{"compound": "ordered Ga₀.₂Al₀.₈P (112̄0) surface", "space_group": "R3m", "system": "5.8 Å film", "method": "GGA-PBE", "surface energy [J/m²]": 0.92}